Computed values

Calculations on a freestanding [110]-oriented nanowire, 1.57 nm in diameter, of tantalum phosphide [I41md] (Ta29P29 per period, 58 atoms in total) with PBEsol on rescaled r²SCAN geometries (remark: partly reconstructed from the ideal cut) yield an electronic density of states at the Fermi energy, N(E_F) of 0.469 states/(eV atom).